Computed values

compound	symmetry	method	heat of formation [eV atom⁻¹]
Sr4Ga3Ge	Pmm2	r2SCAN+rVV10	-0.56